| crystal | system | method | remark | result |
|---|---|---|---|---|
| a-GaZnO (Ga:Zn = 1:1) | O atom (bonded to 2 Ga and 2 Zn at 1.89 to 2.07 Å), defect-free, melt-quenched sample 3 | r2SCAN with semicore states | such values missed their lab check; a learned potential made the glass | ¹⁷O quadrupole coupling C_Q (eQV_zz/h) 2.09 MHz |
| a-InGaO (In:Ga = 2:1) | O atom (bonded to 3 In and 1 Ga at 2.10 to 2.29 Å), defect-free, melt-quenched sample 5 | LAK on r2SCAN geometries | such values missed their lab check; a learned potential made the glass; the sign means little, as η is near 1 | ¹⁷O quadrupole coupling C_Q (eQV_zz/h) 1.74 MHz |
| amorphous Ga-Zn oxide (Ga:Zn = 1:5) | O atom (bonded to 1 Ga and 3 Zn; 3.25 Å from the defect) at interstitial H (charge +1; as a hydroxyl; nearest metals Ga at 2.4 Å, Zn at 2.4 Å, Zn at 2.5 Å, Ga at 2.6 Å and Zn at 2.7 Å) | LAK on r2SCAN geometries | such values missed their lab check; a learned potential made the glass | ¹⁷O quadrupole coupling C_Q (eQV_zz/h) -2.74 MHz |
| amorphous In-Ga-Zn oxide (In:Ga:Zn = 4:1:1) | O atom (bonded to 4 In; 2.74 Å from the defect) at an O vacancy with one H 4.1 Å away (charge -1; as H on metal; the missing O was bonded to 3 In and 1 Ga; the metals nearest to the vacant site are In at 1.6 Å, In at 1.7 Å, In at 2.5 Å, In at 3.3 Å and In at 3.4 Å) | r2SCAN | such values missed their lab check; a learned potential made the glass; it may ionize in a larger cell; metals trap two of the electrons, and in HSE06 such forms are almost never as stable as charge +1 | ¹⁷O quadrupole coupling C_Q (eQV_zz/h) -2.94 MHz; EFG tensor asymmetry 0.68 |
| a-GaZnO (Ga:Zn = 2:1) | O atom (bonded to 3 Ga; 2.75 Å from the defect) at an O vacancy holding one H (charge -1; as H on metal; the missing O was bonded to 3 Ga; nearest metals Ga at 1.7 Å, Ga at 1.8 Å, Ga at 2.2 Å, Zn at 2.9 Å and Ga at 3.1 Å) | r2SCAN | such values missed their lab check; a learned potential made the glass; metals trap two of the electrons | ¹⁷O quadrupole coupling C_Q (eQV_zz/h) 5.86 MHz; EFG tensor asymmetry 0.26 |
| amorphous In-Ga oxide (In:Ga = 1:1) | O atom (bonded to 4 In; 2.94 Å from the defect) at an O vacancy holding one H (charge -1; as H on metal; the missing O was bonded to 2 In and 1 Ga; nearest metals Ga at 1.9 Å, In at 2.3 Å, In at 2.5 Å, In at 3.6 Å and Ga at 3.7 Å) | HSE06 on r2SCAN geometries | such values missed their lab check; a learned potential made the glass; it may ionize in a larger cell; metals trap two of the electrons, and in HSE06 such forms are almost never as stable as charge +1; the sign means little, as η is near 1 | ¹⁷O quadrupole coupling C_Q (eQV_zz/h) -1.84 MHz |
| amorphous indium gallium zinc oxide with an atomic ratio of In:Ga:Zn = 1:2:1 | O atom (bonded to 2 In, 1 Ga and 1 Zn; 2.70 Å from the defect) at an O vacancy holding one H (charge +1; as H on metal; the missing O was bonded to 2 In and 1 Ga; nearest metals Ga at 1.9 Å, In at 2.3 Å, In at 2.3 Å, Zn at 3.0 Å and In at 3.7 Å) | LAK on r2SCAN geometries | such values missed their lab check; a learned potential made the glass | ¹⁷O quadrupole coupling C_Q (eQV_zz/h) -3.59 MHz |
| amorphous In-Ga-Zn oxide (In:Ga:Zn = 2:1:2) | O atom (bonded to 3 In and 1 Zn; 3.63 Å from the defect) at interstitial H (charge +1; as a hydroxyl; nearest metals Zn at 2.5 Å, In at 2.7 Å, Zn at 2.7 Å, In at 2.8 Å and In at 3.5 Å) | r2SCAN | such values missed their lab check; a learned potential made the glass; includes a lasting rearrangement of the glass | ¹⁷O quadrupole coupling C_Q (eQV_zz/h) 2.64 MHz; EFG tensor asymmetry 0.38 |
| am-Ga2O3 | O atom (bonded to 3 Ga; 2.64 Å from the defect) at an O vacancy holding one H (charge -1; as H on metal; the missing O was bonded to 3 Ga; nearest metals Ga at 1.5 Å, Ga at 1.7 Å, Ga at 2.0 Å, Ga at 3.1 Å and Ga at 3.3 Å) | r2SCAN | such values missed their lab check; a learned potential made the glass; metals trap two of the electrons | ¹⁷O quadrupole coupling C_Q (eQV_zz/h) 4.67 MHz; EFG tensor asymmetry 0.54 |
| a-InGaO (In:Ga = 1:2) | O atom (bonded to 3 Ga at 1.87 to 2.09 Å), defect-free, melt-quenched sample 4 | r2SCAN with semicore states | such values missed their lab check; a learned potential made the glass | ¹⁷O quadrupole coupling C_Q (eQV_zz/h) 3.66 MHz |
| a-InGaZnO4 model prepared by cooling at 3 K/ps | O atom (bonded to 2 In and 1 Ga at 1.86 to 2.31 Å), defect-free, melt-quenched sample 6 | LAK on r2SCAN geometries | such values missed their lab check; a learned potential made the glass | ¹⁷O quadrupole coupling C_Q (eQV_zz/h) -2.80 MHz |
| a-InZnO (In:Zn = 2:1) | O atom (bonded to 2 In and 2 Zn at 1.90 to 2.34 Å), defect-free, melt-quenched sample 7 | r2SCAN with semicore states | such values missed their lab check; a learned potential made the glass | ¹⁷O quadrupole coupling C_Q (eQV_zz/h) -1.72 MHz |
| a-GaZnO (Ga:Zn = 5:1) | O atom (of a hydroxyl; neighbours Ga at 1.87 Å (which has 5 O), Ga at 2.03 Å (4 O); H at 0.970 Å; 0.97 Å from the defect) at interstitial H (charge -1; as a hydroxyl; nearest metals Ga at 2.4 Å, Ga at 2.6 Å, Ga at 2.7 Å, Zn at 3.0 Å and Ga at 3.2 Å) | r2SCAN | such values missed their lab check; a learned potential made the glass; metals trap two of the electrons | ¹⁷O quadrupole coupling C_Q (eQV_zz/h) -6.69 MHz; EFG tensor asymmetry 0.82 |
| amorphous In-Ga-Zn oxide (In:Ga:Zn = 3:1:1) | O atom (bonded to 2 In, 1 Ga and 1 Zn; to 2 In and 1 Zn without the defect; 2.47 Å from the defect) at an O vacancy with one H 2.8 Å away (charge -1; as H on metal; the missing O was bonded to 3 In; the metals nearest to the vacant site are In at 1.6 Å, In at 1.8 Å, In at 2.3 Å, In at 3.2 Å and Ga at 3.6 Å) | r2SCAN | such values missed their lab check; a learned potential made the glass; it may ionize in a larger cell; metals trap two of the electrons, and in HSE06 such forms are almost never as stable as charge +1 | ¹⁷O quadrupole coupling C_Q (eQV_zz/h) -2.75 MHz; EFG tensor asymmetry 0.71 |
| a-InGaO (In:Ga = 1:5) | O atom (bonded to 2 In and 1 Ga at 1.84 to 2.23 Å), defect-free, melt-quenched sample 6 | r2SCAN with semicore states | such values missed their lab check; a learned potential made the glass | ¹⁷O quadrupole coupling C_Q (eQV_zz/h) 6.10 MHz |
| amorphous indium gallium zinc oxide with an atomic ratio of In:Ga:Zn = 1:1:2 | O atom (bonded to 1 In, 1 Ga and 2 Zn; 3.01 Å from the defect) at an O vacancy with one H 4.8 Å away (charge -1; as H on metal; the missing O was bonded to 1 In and 2 Zn; the metals nearest to the vacant site are In at 1.4 Å, Zn at 2.0 Å, Zn at 2.5 Å, Zn at 3.1 Å and Zn at 3.3 Å) | HSE06 on r2SCAN geometries | such values missed their lab check; a learned potential made the glass; metals trap two of the electrons, and in HSE06 such forms are almost never as stable as charge +1 | ¹⁷O quadrupole coupling C_Q (eQV_zz/h) -2.76 MHz |
| amorphous In-Ga-Zn oxide (In:Ga:Zn = 2:1:3) | O atom (bonded to 1 In, 1 Ga and 2 Zn at 1.84 to 2.54 Å), defect-free, quenched sample 3 | LAK on r2SCAN geometries | such values missed their lab check; a learned potential made the glass | ¹⁷O quadrupole coupling C_Q (eQV_zz/h) 2.82 MHz |
| amorphous indium gallium zinc oxide with an atomic ratio of In:Ga:Zn = 1:1:4 | O atom (neighbours Ga at 1.81 Å (which has 4 O), Ga at 1.85 Å (4 O), In at 2.52 Å (6 O); 2.66 Å from the defect) at interstitial H (charge -1; as H on metal; nearest metals Zn at 1.6 Å, Ga at 2.2 Å, Ga at 2.6 Å, Ga at 3.0 Å and Zn at 3.1 Å) | HSE06 on r2SCAN geometries | such values missed their lab check; a learned potential made the glass; usually not the lowest form at this charge; includes a lasting rearrangement of the glass | ¹⁷O quadrupole coupling C_Q (eQV_zz/h) 4.22 MHz; EFG tensor asymmetry 0.70 |
| amorphous In-Zn oxide (In:Zn = 1:3) | O atom (bonded to 4 Zn; 3.68 Å from the defect) at interstitial H (charge -1; as a hydroxyl; nearest metals Zn at 2.4 Å, Zn at 2.9 Å, In at 2.9 Å, Zn at 2.9 Å and In at 3.0 Å) | r2SCAN | such values missed their lab check; a learned potential made the glass; it may ionize in a larger cell; metals trap two of the electrons, and in HSE06 such forms are almost never as stable as charge +1; includes a lasting rearrangement of the glass | ¹⁷O quadrupole coupling C_Q (eQV_zz/h) 2.69 MHz; EFG tensor asymmetry 0.68 |
| a-InGaO (In:Ga = 3:1) | O atom (bonded to 4 In; 3.61 Å from the defect) at an O vacancy (charge 0; the missing O was bonded to 3 In and 1 Ga; nearest metals In at 1.7 Å, In at 2.0 Å, Ga at 2.4 Å, In at 2.7 Å and In at 3.6 Å) | HSE06 on r2SCAN geometries | such values missed their lab check; a learned potential made the glass | ¹⁷O quadrupole coupling C_Q (eQV_zz/h) 1.13 MHz |
| amorphous In-Ga-Zn oxide (In:Ga:Zn = 3:2:1) | O atom (bonded to 1 In and 2 Ga; 3.47 Å from the defect) at an O vacancy (charge +2; the missing O was bonded to 1 In and 2 Ga; nearest metals In at 2.2 Å, Ga at 2.4 Å, Ga at 3.2 Å, In at 3.7 Å and Ga at 3.8 Å) | r2SCAN | such values missed their lab check; a learned potential made the glass | ¹⁷O quadrupole coupling C_Q (eQV_zz/h) 5.29 MHz; EFG tensor asymmetry 0.39 |
| amorphous indium gallium zinc oxide with an atomic ratio of In:Ga:Zn = 3:1:2 | O atom (bonded to 3 In and 1 Zn; 3.99 Å from the defect) at an O vacancy (charge +2; the missing O was bonded to 2 In and 1 Zn; nearest metals Zn at 2.2 Å, In at 2.6 Å, In at 2.6 Å, Zn at 2.9 Å and In at 3.1 Å) | LAK on r2SCAN geometries | such values missed their lab check; a learned potential made the glass | ¹⁷O quadrupole coupling C_Q (eQV_zz/h) -1.88 MHz |
| amorphous indium gallium zinc oxide with an atomic ratio of In:Ga:Zn = 10:1:1 | O atom (bonded to 3 In at 2.14 to 2.26 Å), defect-free, melt-quenched sample 5 | r2SCAN with semicore states | such values missed their lab check; a learned potential made the glass | ¹⁷O quadrupole coupling C_Q (eQV_zz/h) 3.52 MHz |
| amorphous indium gallium zinc oxide with an atomic ratio of In:Ga:Zn = 2:1:1 | O atom (bonded to 1 In and 2 Ga; 3.30 Å from the defect) at an O vacancy with one H 2.6 Å away (charge -1; as H on metal; the missing O was bonded to 3 In; the metals nearest to the vacant site are In at 1.7 Å, In at 1.8 Å, In at 2.3 Å, In at 3.1 Å and Ga at 3.4 Å) | HSE06 on r2SCAN geometries | such values missed their lab check; a learned potential made the glass; it may ionize in a larger cell; metals trap two of the electrons, and in HSE06 such forms are almost never as stable as charge +1 | ¹⁷O quadrupole coupling C_Q (eQV_zz/h) 4.73 MHz |
| amorphous indium gallium zinc oxide with an atomic ratio of In:Ga:Zn = 5:1:6 | O atom (bonded to 2 In, 1 Ga and 1 Zn; 2.63 Å from the defect) at an O vacancy with one H 2.5 Å away (charge -1; as H on metal; the missing O was bonded to 3 In; the metals nearest to the vacant site are In at 1.9 Å, In at 2.2 Å, In at 2.4 Å, In at 2.5 Å and Ga at 3.6 Å) | LAK on r2SCAN geometries | such values missed their lab check; a learned potential made the glass; it may ionize in a larger cell; metals trap two of the electrons, and in HSE06 such forms are almost never as stable as charge +1; includes a lasting rearrangement of the glass | ¹⁷O quadrupole coupling C_Q (eQV_zz/h) 1.73 MHz |
| amorphous In-Ga-Zn oxide (In:Ga:Zn = 1:3:6) | O atom (bonded to 1 In, 1 Ga and 1 Zn; 2.56 Å from the defect) at interstitial H (charge -1; as a hydroxyl; nearest metals Zn at 2.5 Å, Zn at 2.6 Å, In at 2.7 Å, In at 2.8 Å and In at 3.1 Å) | HSE06 on r2SCAN geometries | such values missed their lab check; a learned potential made the glass; metals trap two of the electrons, and in HSE06 such forms are almost never as stable as charge +1 | ¹⁷O quadrupole coupling C_Q (eQV_zz/h) 6.34 MHz |
| amorphous In-Zn oxide (In:Zn = 5:1) | O atom (bonded to 3 In; 3.09 Å from the defect) at an O vacancy (charge +2; the missing O was bonded to 3 In; nearest metals In at 2.3 Å, In at 2.4 Å, In at 2.4 Å, In at 3.2 Å and In at 3.5 Å) | r2SCAN | such values missed their lab check; a learned potential made the glass | ¹⁷O quadrupole coupling C_Q (eQV_zz/h) 4.81 MHz; EFG tensor asymmetry 0.13 |
| a-InZnO (In:Zn = 1:1) | O atom (bonded to 2 In and 2 Zn; 3.90 Å from the defect) at interstitial H (charge -1; as a hydroxyl; nearest metals In at 2.6 Å, Zn at 2.6 Å, In at 2.6 Å, In at 2.9 Å and Zn at 2.9 Å) | HSE06 on r2SCAN geometries | such values missed their lab check; a learned potential made the glass; metals trap two of the electrons, and in HSE06 such forms are almost never as stable as charge +1; includes a lasting rearrangement of the glass; the sign means little, as η is near 1 | ¹⁷O quadrupole coupling C_Q (eQV_zz/h) -3.44 MHz |
| amorphous indium gallium zinc oxide with an atomic ratio of In:Ga:Zn = 1:4:1 | O atom (bonded to 1 In, 2 Ga and 1 Zn; 2.43 Å from the defect) at an O vacancy holding two H (charge 0; as two H on metals; the missing O was bonded to 1 In, 1 Ga and 1 Zn; nearest metals Ga at 1.7 Å, Zn at 2.1 Å, In at 2.3 Å, Ga at 3.3 Å and Ga at 3.7 Å) | r2SCAN | such values missed their lab check; a learned potential made the glass | ¹⁷O quadrupole coupling C_Q (eQV_zz/h) 3.70 MHz; EFG tensor asymmetry 0.65 |
| amorphous In2O3 | O atom (bonded to 3 In at 2.06 to 2.25 Å), defect-free, quenched sample 7 | r2SCAN with semicore states | such values missed their lab check; a learned potential made the glass | ¹⁷O quadrupole coupling C_Q (eQV_zz/h) 5.00 MHz |
| a-InZnO (In:Zn = 1:5) | O atom (bonded to 1 In and 3 Zn at 1.94 to 2.15 Å), defect-free, melt-quenched sample 4 | r2SCAN with semicore states | such values missed their lab check; a learned potential made the glass | ¹⁷O quadrupole coupling C_Q (eQV_zz/h) -3.45 MHz |
| a-GaZnO (Ga:Zn = 1:2) | O atom (neighbours Ga at 1.82 Å (which has 4 O), Zn at 1.93 Å (4 O), Zn at 2.10 Å (5 O); 2.74 Å from the defect) at interstitial H (charge -1; as H on metal; nearest metals Zn at 1.6 Å, Zn at 1.7 Å, Zn at 2.9 Å, Zn at 3.1 Å and Ga at 3.2 Å) | r2SCAN | such values missed their lab check; a learned potential made the glass; usually not the lowest form at this charge | ¹⁷O quadrupole coupling C_Q (eQV_zz/h) 4.77 MHz; EFG tensor asymmetry 0.37 |